{"formula": "reaction NiCpN* → Ni(Cp)* + N* on Al-terminated NiAl(100)", "xc": "r2SCAN+rVV10//rev-vdW-DF2", "remark": "this method puts whole depositions too far uphill", "reaction energy with each species adsorbed separately [eV]": -1.53}
{"formula": "elementary step CH2CCH* → CHCCH* + H* at the Al/Ru-terminated (110) surface of RuAl", "xc": "rev-vdW-DF2", "remark": "not checked against measurements", "reaction energy with each species adsorbed separately [eV]": 0.17}
{"formula": "AlClI* → AlI* + Cl* on Al/Cu-terminated θ-CuAl2(101)", "xc": "r2SCAN+rVV10//rev-vdW-DF2", "remark": "this method puts whole depositions too far uphill", "reaction energy with each species adsorbed separately [eV]": -0.12}
{"formula": "glassy SiO_x at x = 1.5 (Si44O66 structural model)", "case": "reaction Si-O + HCl → Si-Cl + H-O of one molecule with one Si-O bond, one bond chosen as representative, 1.63 Å long, coordination 4 O at the attacked Si and 2 Si at the leaving O, angle at that O 156°", "xc": "r2SCAN+rVV10", "remark": "this method missed its lab check on reaction energies; the glass is a bond-switching model", "energy of reaction from the separated gas molecule and glass, negative when energetically favored [eV]": 0.86}